With DFT-PBEsol, we obtain for rutile SnO2 (space group No. 136) (at 6 GPa) an enthalpy relative to the P6222 structure of -840.0 meV/atom.
With r2SCAN+D3(BJ), we obtain for GeO2 (space group No. 225) (at 6 GPa) (remark: doubtful: it includes the strain energy of another functional's geometry) an enthalpy relative to the P6222 structure of 266.1 meV/atom.